DFT results

## Tl3CoCl5 (I4/mcm), neutral v_Cl (4-fold site), 36-atom cell, from the pure elements
HSE06 results
remark: doubtful: it includes the strain energy of another functional's geometry
E_f: 3.17 eV

## InGaAl4Sb6 (P1), neutral Sb vacancy (site 5 of 6), 24-atom cell, from the pure elements
TPSS results
remark: doubtful: it includes the strain energy of another functional's geometry
E_f: 2.67 eV

## SrMg6In6 (C2/m), neutral In-on-Mg antisite (site 2 of 2), 26-atom cell, from the pure elements
GGA-PBEsol results
E_f: 0.13 eV

## RuPtAgAl (F-43m), neutral Al_Ag, 32-atom cell, from the pure elements
PET-OMAD-S (machine-learned potential) results
E_f: -3.40 eV

## Ba2Ag4BiAs3 (P-4m2), neutral Ag interstitial, 30-atom cell, from the pure elements
HSE06 results
remark: doubtful: it includes the strain energy of another functional's geometry
E_f: 1.27 eV

## Hf3ZrIn3 (P63/m), neutral B interstitial, 28-atom cell, from the pure elements
rev-vdW-DF2 results
remark: doubtful: it includes the strain energy of another functional's geometry
E_f: -1.58 eV

## ScFe2Al4 (I4/mmm), neutral v_Sc, 28-atom cell, from the pure elements
HSE06 results
remark: doubtful: it includes the strain energy of another functional's geometry
E_f: 0.82 eV

## TiMn2O6 (P-31m), neutral v_O, 27-atom cell, from the pure elements
r2SCAN+rVV10 results
remark: not the ground state; doubtful: it includes the strain energy of another functional's geometry
E_f: 3.47 eV

## ordered Ag3Ta0.5Nb0.5S4 (P-4m2), neutral Nb_Ag (site 2 of 3), 32-atom cell, from the pure elements
GGA-PBEsol results
E_f: 0.47 eV

## TaNb14Sn (P4/mmm), neutral Nb vacancy (site 1 of 5), 32-atom cell, from the pure elements
r²SCAN results
E_f: 2.69 eV

## ordered Mg0.5Hg0.25Zn0.25Te (P3m1), neutral v_Zn, 32-atom cell, from the pure elements
SevenNet-l3i5 (machine-learned potential) results
E_f: 1.47 eV

## Ga4NP2As (P3m1), neutral Ga_i, 32-atom cell, from the pure elements
PET-MAD-S 1.6 (machine-learned potential) results
E_f: 1.00 eV

## MgZr3Ti2 (P4/mmm), neutral v_Ti, 24-atom cell, from the pure elements
optB88-vdW results
remark: doubtful: it includes the strain energy of another functional's geometry
E_f: 2.07 eV

## Hf5Rh4Cu (P4/mmm), neutral v_Cu, 40-atom cell, from the pure elements
PET-OMat-S (machine-learned potential) results
E_f: 1.30 eV

## ordered MoS1.5Te0.5 (P-3m1), neutral Te_S (site 2 of 3), 36-atom cell, from the pure elements
HSE06+D3(BJ) results
remark: doubtful: it includes the strain energy of another functional's geometry
E_f: 0.77 eV

## Zr5C2N3 (I4/mmm), neutral v_C, 50-atom cell, from the pure elements
HSE06 results
remark: doubtful: it includes the strain energy of another functional's geometry
E_f: 1.36 eV

## HfSn2SiO8 (Immm), neutral O vacancy (next to 1 Si), 24-atom cell, from the pure elements
MACE-MPA-0+D3(BJ) (machine-learned potential) results
E_f: 4.22 eV

## Hf2TiRh2NiAl3 (Amm2), neutral v_Rh, 27-atom cell, from the pure elements
SevenNet-l3i5 (machine-learned potential) results
E_f: 2.41 eV

## Sb4Se3 (R-3m), neutral v_Sb (3-fold site), 28-atom cell, Sb-rich
r2SCAN+rVV10 results
remark: doubtful: it includes the strain energy of another functional's geometry
E_f: 1.76 eV

## MgZr2Rh (P4mm), neutral v_Zr (4-fold site), 32-atom cell, from the pure elements
GGA-PBEsol results
E_f: 3.94 eV

## La4Cu4O4SSe3 (P4mm), neutral O vacancy, 32-atom cell, from the pure elements
HSE06 results
remark: doubtful: it includes the strain energy of another functional's geometry
E_f: 6.33 eV

## ScZrBi (I4/mmm), neutral Bi vacancy, 30-atom cell, from the pure elements
HSE06 results
remark: doubtful: it includes the strain energy of another functional's geometry
E_f: 4.14 eV

## La3Y2Sn3 (P63/mcm), neutral Y_i, 32-atom cell, from the pure elements
HSE06 results
remark: doubtful: it includes the strain energy of another functional's geometry
E_f: 2.01 eV

## Cu2In3 (P-3m1), neutral v_In (6-fold site), 30-atom cell, In-rich
r²SCAN results
E_f: 0.48 eV

## CrAl (Pnma), neutral Al_Cr (next to 10 Al and 4 Cr), 32-atom cell, Al-rich
r²SCAN results
remark: doubtful: it includes the strain energy of another functional's geometry
E_f: -2.80 eV

## HfTaC2 (R-3m), neutral Ta vacancy, 28-atom cell, from the pure elements
LDA results
remark: doubtful: it includes the strain energy of another functional's geometry
E_f: 6.84 eV

## HgZn5Te6 (P3m1), neutral Zn interstitial, 36-atom cell, from the pure elements
r²SCAN results
remark: doubtful: a label or description may not fit the structure that was computed
E_f: 1.00 eV

## Ba2CaAu (P4/mmm), neutral v_Au, 32-atom cell, from the pure elements
GGA-PBEsol results
E_f: 1.49 eV

## ordered Ge0.5Si0.5O2 (Pmmm), neutral v_O (next to 3 Si), 48-atom cell, from the pure elements
LDA results
remark: doubtful: it includes the strain energy of another functional's geometry
E_f: 7.04 eV

## Mg2Pd4In3 (P-3m1), neutral Mg_Pd (8-fold site), 36-atom cell, from the pure elements
GGA-PBEsol results
remark: doubtful
E_f: 0.97 eV

## ordered Cd0.4Zn0.6S0.4Se0.6 (Imm2), neutral S_Se (next to 4 Zn), 30-atom cell, from the pure elements
r2SCAN+D3(BJ)-ATM+SOC results
remark: doubtful: it includes the strain energy of another functional's geometry
E_f: -0.29 eV

## Sn3Ge7Si2 (C2), neutral v_Sn (next to 3 Ge and 1 Sn), 36-atom cell, from the pure elements
GGA-PBEsol results
E_f: 1.18 eV